Crystal; System; Theory; Remark; Imaginary wavenumber with the rest of the glass held still [cm-1]; Distance from the attacked Si to the leaving O [Å]; Distance from the attacked Si to the molecule's N [Å]; Distance from the molecule's N to the transferred H [Å]; Distance from the leaving O to the transferred H [Å]
a-Hf₂Si₂O₅N₂; reaction Si-O + NH3 → Si-NH2 + H-O of one molecule with one Si-O bond, at one 1.59 Å bond picked as typical, with the attacked Si bonded to 4 O, and the leaving O to 1 Si and 1 Hf at an angle of 129° to the bond, at the transition state; r2SCAN+rVV10; "a learned potential made the glass; the highest of 2 saddles; a higher saddle may lie on the way"; 938; 1.75; 1.85; 1.40; 1.13